At the r²SCAN+rVV10 level, a surface Si atom (bonded to 4 O, and to C of the adsorbate; 1.4 Å below the adsorbate-free surface's top heavy atom) beside intact adsorbed 1,3-dimethylimidazol-2-ylidene on non-crystalline SiO2 carrying 4.1 OH per nm² of surface (surface coverage 0.69 nm⁻²) (remark: one small patch, and a learned potential made the glass; the surface is metastable, as it has a lower form; at best metastable, as a reacted form is lower) shows a shortest Si–O bond length of 1.70 angstrom, a longest Si–O bond length of 1.73 angstrom and a Si–C bond length to the adsorbate of 1.95 angstrom.